DFT results

Compound	Functional	Length of the longest C-H bond within the adsorbed species [angstrom]	Intra-adsorbate Mo–H bond length [angstrom]	Intra-adsorbate Mo–I bond length [angstrom]	Length of the longest Mo-O bond within the adsorbed species [angstrom]
Mo(110) with adsorbed MoO2(CH3)I	rev-vdW-DF2	1.14	2.09	2.96	2.15